crystal & symmetry & method & bulk elastic modulus [GPa] \\
\hline
Cu$_2$HfO$_3$ & P6$_3$cm & r2SCAN+U & 112 \\
Li$_4$Ge$_9$O$_{20}$ & I4$_1$/a & r2SCAN+U & 61 \\
Tl$_2$PbBiIn$_3$S$_8$ & C2/m & DFT-r2SCAN & 51 \\
KBaPrTeS2 & Cmcm & r2SCAN+rVV10 & 43 \\
FeCu3Al6 & P-3m1 & DFT-r2SCAN & 120 \\
YRu$_3$B$_2$ & P6/mmm & r2SCAN+rVV10 & 241 \\
Bi4As2Se3 & P-3m1 & r2SCAN+rVV10 & 43 \\
AgRh3Se8 & R-3 & r2SCAN+rVV10 & 108 \\